Calculated properties

* (2×1) reconstruction of clean Si(001), band of the symmetric B-H stretch of BH2 bonded to C and Si (one mode per cell) at the reacting site after the step BH3(g) → BH2* + H* (at the two atoms of one dimer (bare Si and bare C)), slab model with a cell area of 2.4 nm²: r2SCAN+rVV10 (remark: the product may have lower forms) average length of the stretching bonds 1.198 angstrom, Cartesian harmonic force constant k coupling the two atoms along their bond 21.0 eV/Å²
* the gas-phase ligand exchange AlH(C2H5)(CH3) + Zn(C2H5)2 → AlH(C2H5)2 + Zn(C2H5)(CH3): PBE0-D3(BJ)//ωB97X-D3(BJ) (remark: not checked against measurements) Δ$_{r}$H(298 K) -2.3 kJ mol⁻¹
* ordered inverse spinel zinc orthostannate [P4$_{1}$22], substitutional Ir impurity at the Zn site (IrZn), substitutional site 4a, coordination number 6 with O ligands, mean bond length at the site 2.13 Å: DD-RSH-CAM zero-phonon energy for electron capture at a centre of charge +2 2.41 eV, Franck–Condon shift for electron capture at charge +2 0.86 eV, mean energy of the phonons coupled to electron capture by a center of charge +2 72 meV, lower bound on the HR factor for electron capture at charge +2 11.9, configuration-coordinate crossing-point barrier for electron capture by the +2 charge state 0.70 eV, emission peak energy for radiative electron capture in charge state +2 1.55 eV
* aqueous half-reaction [GeF(OH)3(H2O)] + 2 H⁺ + 2 e⁻ ⇌ [GeF(OH)(H2O)2] + H2O: PBE0-D3(BJ)/SMD//B3LYP-D4 with no outer waters (remark: the same calculation in ωB97M-V/SMD missed its lab check; the method's mean absolute error on like measurements is 0.38 V) standard-state reduction potential referenced to SHE -0.22 V
* Al_Se defect in a free-standing 1T-PtSe$_{2}$ monolayer: rev-vdW-DF2 favored charge state with the Fermi energy at the gap centre 0.00 e
* amorphous In-Zn oxide (In:Zn = 1:1), In atom (bonded to 4 O and 2 H; to 6 O without the defect; 1.86 Å from the defect) at an O vacancy holding two H (charge 0; as two H on metals; the missing O was bonded to 3 In and 1 Zn; nearest metals Zn at 1.9 Å, In at 2.1 Å, In at 2.2 Å, In at 2.8 Å and In at 3.0 Å): r2SCAN (remark: such values missed their lab check, which had only other elements; a learned potential made the glass) ¹¹⁵In quadrupole coupling C_Q (eQV_zz/h) 225 MHz, asymmetry parameter η of the electric field gradient tensor 0.85
* bare Ru(0001) surface, band of the Ru-C stretch of CH bonded to two C and Ru (mixed with the skeletal bend at CH bonded to two C and Ru; the higher in wavenumber of 2 such; one mode per cell) at the reacting site after the step RuCp2 → Ru(C5H5)* + C5H5*, slab model with a cell area of 1.0 nm²: PBEsol (remark: the product may have lower forms) average length of the stretching bonds 2.142 angstrom
* interstitial H in a stack of monoclinic HfO$_{2}$(010) between TiN(001) electrodes with 3.7 extra O per nm², m-HfO$_{2}$, interface 1, distance to outer electrode plane 4.5 Å, defect density 9.4×10¹³/cm²: HSE06 (remark: one site in one model; only its sign was checked against measurements) electron injection barrier shift (positive = EWF increase) 0.02 eV
* a-InZnO (In:Zn = 5:1), In atom (bonded to 6 O; 3.83 Å from the defect) at an O vacancy (charge 0; the missing O was bonded to 4 In; nearest metals In at 1.9 Å, In at 1.9 Å, In at 2.3 Å, In at 2.4 Å and In at 3.8 Å): r2SCAN (remark: such values missed their lab check, which had only other elements; a learned potential made the glass; it may ionize in a larger cell) ¹¹⁵In quadrupole coupling C_Q (eQV_zz/h) 89 MHz, asymmetry parameter η of the electric field gradient tensor 0.83
* m-ZrO$_{2}$($\bar{1}$11) fluorinated to 18.0 F per nm², reaction ZrH2* + F* + SiH4(g) → ZrH3* + SiH3F(g) at a top Zr atom (originally bonded to 6 F; already out on the surface, 6.4 Å from its lattice site), 1.33 nm² supercell with the surface rebuilt: r2SCAN+rVV10 (remark: not checked against measurements; includes a rearrangement of the surface; the surface has many rebuilt forms, and lower ones may exist; the surface is metastable, as it has a lower form) reaction energy of the ligand's uptake 0.64 eV
* tetragonal (P42/nmc) HfO2 with Al on 6.25% of the cation sites and Mo on 3.12% of the cation sites, stress-free, one quasi-random Hf29Al2MoO64 cell: LDA (remark: the same calculation in r2SCAN+rVV10 missed its lab check; the tetragonal cell is distorted, and is tetragonal only on average) relative energy with respect to the ferroelectric Pca2_1 phase 20.1 meV per formula unit
* bixbyite lanthanum oxide, substitutional Br impurity at the O site (BrO): r2SCAN d$_{min}$(Br–La), q = +1 2.81 angstrom, off-center displacement of Br (charge state +1) 0.62 angstrom
* insertion reaction Ta(CH$_{3}$)$_{3}$Cl$_{2}$ + SiF$_{2}$ → Ta(SiF$_{2}$CH$_{3}$)(CH$_{3}$)$_{2}$Cl$_{2}$ in the gas phase: PBE0-D3(BJ) on a saddle from the learned potential OrbMol-v2 (remark: not checked against measurements; DFT didn't confirm this saddle) electronic energy change from the separated reactants to the transition structure on the singlet potential energy surface -23.9 kJ mol⁻¹
* beta-gallium oxide, Be-vacancy pair (BeGa–VO), charge state -1, 6-fold coordinated Ga site and 3-fold coordinated O site, C1 symmetry but close to Cs: RPBE at r2SCAN's lattice interatomic distance d_Be–O from the defect Be, averaged over 3 adjacent O atoms 1.591 angstrom
* 2% biaxially tensile-strained free-standing ML 2H-WS$_{2}$ containing one P_S defect: HSE06 (remark: such sites, shapes and spins missed their lab check) total magnetic moment (spin only) in charge state -1 0.0 Bohr magnetons, shortest P–W bond length, charge state -1 2.45 angstrom, P Bader charge, charge state -1 -0.57 e
* amorphous In-Ga-Zn-O (In:Ga:Zn = 1:1:2), O atom (of those within 4 Å) whose 1s level changes most at interstitial H (charge -1): r2SCAN ΔSCF (remark: not checked against measurements; a learned potential made the glass; without the cell's charged background, about 0.2 eV higher per unit of positive charge; some sites include a lasting rearrangement of the glass; most sites probably have a lower form) relative O 1s binding energy (O mean in the defect-free film set to zero), mean across the 3 sites with 1 In + 2 Ga coordination 0.00 eV, site-averaged O 1s CLS in 1 In + 1 Ga + 1 Zn coordination (5 sites, site BE minus mean O BE in the defect-free film) -0.62 eV
* bare, unpassivated (100) TiN, F atom (bonded to C) of intact adsorbed CF, coverage 0.86 × 10¹⁴ cm⁻²: RPBE ΔSCF on r2SCAN+rVV10 geometries (remark: its lab check passed, but had no case like this; at best metastable, as a reacted form is lower) BE(F 1s) relative to the Fermi edge with single-line experimental calibration 685.48 eV
* intact Si-Si bond near the interface of SiO$_{2}$ atop strain-relaxed Si$_{0.25}$Ge$_{0.75}$(001), 0.7 Å into the Si0.25Ge0.75 from interface 2, total charge 0, reaction: Si-Si + NH3 → Si-NH2 + H-Si: HISS (remark: one path at one site in one model; an end point may not be fully relaxed; the path dips below its start; not checked against measurements) ΔE$_{rxn}$ -0.26 eV
* non-crystalline LaAlO$_{3}$, one N2 molecule, lowest-energy interstitial site of one cell, centre 2.17 Å from the nearest pristine host atom, shortest contact with the host N···O 2.69 Å: r2SCAN+rVV10 (remark: not checked against measurements; a learned potential made the glass; bonds of the glass change; counted from a lower form of the glass) gas insertion energy E$_{ins}$ (w.r.t. the free gas, negative for binding) 0.36 eV, zero-point vibrational energy (ZPVE) correction to the solution energy 0.05 eV
* baddeleyite-type hafnium oxide, Al-vacancy pair (AlHf–VO), O sublattice position coordinated by 4 Hf atoms, mean separation 2.20 Å, total spin magnetization 0 μB (charge state -1), 1 μB (charge state -2): DD-r2SCAN (remark: the pair isn't bound at some charges; from an extrapolated curve; such values missed their lab check) Franck–Condon relaxation energy in charge state -2 after a vertical transition from charge state -1 0.76 eV, mean number of phonons emitted (Huang–Rhys factor) on relaxing in charge state -2 from the charge -1 geometry 20
* a-InGaO (In:Ga = 1:5), O atom (bonded to 1 In and 2 Ga; 3.45 Å from the defect) at interstitial H (charge +1; as a hydroxyl; nearest metals Ga at 2.4 Å, Ga at 2.6 Å, Ga at 2.9 Å, Ga at 2.9 Å and In at 3.1 Å): LAK on r2SCAN geometries (remark: such values missed their lab check; a learned potential made the glass; includes a lasting rearrangement of the glass) C_Q(¹⁷O) 5.46 MHz
* GaN (hexagonal, P63mc) with 2.78% Sn occupancy on the N site (1.2×10²¹ cm⁻³), periodic charge-neutral doping, pristine r2SCAN lattice constants, SOC not included: TASK on r2SCAN geometries (remark: not checked against measurements) ΔE$_{VBM}$ (doped minus undoped, host cores aligned) -0.115 eV, valence-band-edge spectral weight after doping 80 %, atom-projected weight of Sn at the valence band edge E$_{V}$ 0.6 %, energy of the minority-spin valence band edge relative to the majority-spin edge 0.015 eV, CBM shift upon doping, with host-core alignment 0.054 eV, retained spectral weight at the conduction band minimum (CBM) 91 %
* alpha-alumina, Y-Y pair (YAl–YAl), charge -1, spin 1/2, about C1 symmetry, nucleus: O with 2 Al at 1.79 to 1.94 Å and 2 Y at 2.08 to 2.18 Å, 2.08 Å from the atom with the most spin: DD-PBE0 on HSE06 geometries ¹⁷O hyperfine coupling (A$_{xx}$ + A$_{yy}$ + A$_{zz}$)/3 -0.65 MHz, ¹⁷O dipolar hyperfine coupling T (A∥ = a$_{iso}$ + 2T) -3.89 MHz, quadrupolar coupling constant χ of oxygen-17 -4.47 MHz, Voronoi spin population of the atom 0.065 electrons
* non-crystalline ZnSnO$_{3}$, reaction Sn-O + NH3 → Sn-NH2 + H-O of one molecule with one Sn-O bond, attack at Sn in 6-fold O coordination, breaking a typical 2.06 Å bond to O, which has 2 Zn and 2 Sn nearest neighbors and bond angles of 91°, 98° and 104° with that bond: rev-vdW-DF2 on r2SCAN+rVV10 geometries (remark: the same calculation in r2SCAN+rVV10 missed its lab check on reaction energies; a learned potential made the glass; other bonds change too; the search is unsure in glasses with a metal; the attacked bond doesn't fully break; includes a lasting rearrangement of the glass) overall reaction energy from the free gas molecule and guest-free glass to the product (negative if downhill) 1.63 eV
* one Rh atom replacing an Ti atom in the topmost plane of the C54-TiSi$_{2}$(131) surface terminated by both Si and Ti, indexed with a < b < c: rev-vdW-DF2 (remark: this method missed its lab check on pure metals) substitutional formation energy E$_{form}$ (Rh supplied by solid rhodium, Ti removed to solid titanium) -0.88 eV, solute segregation energy (zero at the corresponding site 4.6 Å deep, negative where this site is more stable) -1.29 eV
* hydroxylated bixbyite In$_{2}$O$_{3}$(111) with 3.4 bridging OH/nm², reaction O-H* + O-ZnEt* → (O)2Zn* + C2H6 (later ligand exchange; following O-H* + ZnEt2 → O-ZnEt* + C2H6; the grafted Zn is bonded to one O and one OH of the surface), 1.78 nm² simulation cell: transition-state theory on RPBE//r2SCAN+rVV10 (remark: r2SCAN+rVV10 missed its lab check on barriers; may be largely strain) log10 of k in 1/s for the activated step at a temperature of 100 °C -9.6, log10 of k in 1/s for the activated step at a temperature of 200 °C -4.9, log10 of k in 1/s for the activated step at a temperature of 300 °C -1.9, log10 of k in 1/s for the activated step at a temperature of 400 °C 0.2
* Ge(100)(2×1) with two F atoms per dimer (one on each Ge), etch step (*Ge)2(*GeF)GeF + Br2(g) → (*Ge)2GeBrF + *GeBrF (Br2 breaking the Ge-Ge dimer bond), lateral cell size: 1.28 nm²: r2SCAN+rVV10 (remark: a state is metallic, and so sensitive to the k-mesh; its electronic state is in doubt) Δμ$_{z}$ per cell (TS − initial surface, z pointing out of the surface) 0.22 e Å
* wurtzite aluminum nitride [P6$_{3}$mc], Hf-Hf pair (HfAl–HfAl), energetically preferred configuration in each charge state: HSE06 (remark: the spin is unsure; not checked against measurements) lowest eigenvalue of the elastic dipole tensor in charge state 0 (positive for lattice expansion) 15.9 eV, intermediate eigenvalue of the elastic dipole tensor in charge state 0 (positive for lattice expansion) 24.2 eV, elastic dipole tensor, max. principal value (q = 0, > 0 for expansion) 31.9 eV
* amorphous InGaZnO$_{4}$ (a-InGaZnO$_{4}$), In atom (with a share of the trapped electrons; neighbours O at 2.10, 2.17, 2.21 and 2.33 Å; H at 1.93 Å; nearest metal In at 2.98 Å; 1.68 Å from the defect) at an O vacancy holding one H (charge -1; as H on metal; the missing O was bonded to 3 In; nearest metals In at 1.7 Å, In at 1.8 Å, In at 2.2 Å, Zn at 3.1 Å and In at 3.2 Å): LAK ΔSCF on r2SCAN geometries (remark: not checked against measurements; a learned potential made the glass; it may ionize in a larger cell; metals trap two of the electrons, and in HSE06 such forms are almost never as stable as charge +1; without the cell's charged background, about 0.2 eV higher per unit of positive charge) ΔBE(In 3d) relative to the In mean in the defect-free film -0.75 eV
* RhCp(CO)2 + CH$_{3}$CH$_{2}$OH → Rh(CH$_{3}$CH$_{2}$O)(CO)$_{2}$ + CpH (gas phase): ωB97M-V//ωB97X-D3(BJ) (remark: this method missed its lab check on transition metals' reaction enthalpies) Δ$_{r}$H(298 K) 149.9 kJ mol⁻¹, ΔG$_{rxn}$ (100 °C, 1 bar) 149.5 kJ mol⁻¹, ΔG$_{rxn}$ (200 °C, 1 bar) 149.5 kJ mol⁻¹, ΔG$_{rxn}$ (300 °C, 1 bar) 149.5 kJ mol⁻¹, ΔG$_{rxn}$ (400 °C, 1 bar) 149.6 kJ mol⁻¹
* amorphous In-Ga-Zn-O (In:Ga:Zn = 2:1:2), In atom (neighbours O at 2.07, 2.16, 2.21 and 2.52 Å; H at 1.76 Å; nearest metal Ga at 3.08 Å; 1.76 Å from the defect) at an O vacancy holding one H (charge +1; as H on metal; the missing O was bonded to 2 In and 1 Zn; nearest metals In at 2.1 Å, Zn at 2.5 Å, Zn at 2.6 Å, In at 2.7 Å and Zn at 3.2 Å): r2SCAN ΔSCF (remark: not checked against measurements; a learned potential made the glass; without the cell's charged background, about 0.2 eV higher per unit of positive charge) ΔBE(In 3d) relative to the In mean in the defect-free film 0.32 eV
* TaN [Fm-3m], (110) surface, 15.5 Å slab, relaxed in the 1×1 cell, a cut that shares one atomic plane's atoms between the two sides, with N outermost on one side and Ta on the other, on the side cut with N outermost, for the outermost N atom: r2SCAN (remark: in r2SCAN the structure is unstable, or nearly so, even before it's strained; may depend on the slab's thickness; r2SCAN probably overstates the clean faces' magnetism; the clean faces are a reconstruction, which may need heat to form; the slab may have begun to change phase, so it may depend on the thickness; the slab has begun to turn into another phase) vertical shift from the bulk lattice site (positive towards the vacuum) -0.15 angstrom, in-plane displacement from the bulk position 0.10 angstrom, Bader charge -1.26 e, nearest N–Ta separation 1.878 angstrom